Q: What does HSE06 give for H_i in amorphous InGaZnO$_{4}$ (168-atom sample no. 3, Fermi level at the conduction band minimum, against ½H2) (remark: a learned potential made the glass; not checked against measurements; includes a lasting rearrangement of the glass)?
A: The formation energy E$_{f}$ at the most favorable site for OH with two neighboring trapped electrons at charge -1 is -0.35 eV.

Task: estimate the HISS result for V_O defect in amorphous In$_{2}$O$_{3}$ (180-atom sample no. 2, Fermi level at the conduction band minimum, against ½O2) (remark: a learned potential made the glass; not checked against measurements).
Answer: defect formation energy at the lowest-energy site, q = +2 2.12 eV and defect formation energy at the lowest-energy site, q = 0 2.70 eV

Q: What does r²SCAN give for H_i defect in amorphous In-Zn oxide, cation ratio In:Zn = 2:1 (mean over samples, Fermi level at the conduction band minimum, against ½H2) (remark: a learned potential made the glass; not checked against measurements)?
A: The defect formation energy at the lowest-energy site, q = +1 is -1.70 eV and the minimum E$_{form}$ over sites (q = -1, non-hydride structures omitted at q = -1) is 1.04 eV.